Calculated properties

Task: estimate the HLE16 result for CdGa$_{2}$SiO$_{6}$ [#146].
Answer: mean electron mass 0.31 m_e

Q: What does r²SCAN give for Ti$_{2}$Pd$_{2}$GeSi [#160]?
A: The mean electron mass is 1.17 m_e.

Q: What does TASK give for LuScAs$_{2}$O$_{8}$ [#119]?
A: The mean electron mass is 0.78 m_e.

Q: What does LDA give for Cd$_{2}$HgZnTe$_{4}$ [#115] (remark: doubtful: the gap is so narrow that the bands may be inverted)?
A: The mean electron mass is 0.03 m_e.

Task: estimate the GGA-PBEsol result for LiMgZrAu [#216].
Answer: mean electron mass 0.35 m_e

Task: estimate the r²SCAN result for BaPbSe$_{2}$ [#166].
Answer: mean electron mass 0.26 m_e

Task: estimate the HSE result for Cd$_{2}$Sn$_{3}$O$_{8}$ [#12].
Answer: mean electron mass 0.26 m_e

Task: estimate the MS0 result for BaCd$_{2}$C$_{3}$N$_{6}$ [#12].
Answer: mean electron mass 0.70 m_e